First-principles data

Within r2SCAN+rVV10, Ba2SnSe2S2 [P21/m] is found to have a ΔE(VB1–VB2) of 0.33 eV.